crystal & space group & system & functional & result \\
\hline
Bi2NiFe & Cmmm, No. 65 & - & PBEsol & maximum distance from Ni to its first-shell neighbors 2.792 angstrom \\
NiTi3Si4 & Pm, No. 6 & +0.75% equibiaxial strain in (001) & PBEsol & maximum distance from Ni to its first-shell neighbors 2.850 angstrom; strain perpendicular to the (001) plane -1.386 % \\
Pt3Pd4NiSi8 & Pm & at 9 GPa & LDA & maximum distance from Ni to its first-shell neighbors 2.428 angstrom; volumetric strain -4.160 % \\
HfNiGe2 & Pmc21 & +1.5% biaxial strain in the (001) plane & PBE & maximum distance from Ni to its first-shell neighbors 2.554 angstrom; strain perpendicular to the (001) plane -1.515 % \\
NiPt3Si4 & Cmc21, No. 36 & -2% equibiaxial strain in (001) & PBEsol & maximum distance from Ni to its first-shell neighbors 2.882 angstrom; strain perpendicular to the (001) plane 1.931 % \\
Co3Pd2Ni3 & Pm & -2% biaxial strain in the (001) plane & PBE & maximum distance from Ni to its first-shell neighbors 2.660 angstrom; strain perpendicular to the (001) plane 1.512 % \\
nickel monosilicide & Pmmn, No. 59 & -0.75% equibiaxial strain in (001) & PBE & maximum distance from Ni to its first-shell neighbors 2.672 angstrom; strain perpendicular to the (001) plane 0.444 % \\
Ni3CoSi8 & Cmmm, No. 65 & -0.5% equibiaxial strain in (001) & PBEsol & maximum distance from Ni to its first-shell neighbors 2.329 angstrom; strain perpendicular to the (001) plane 0.393 % \\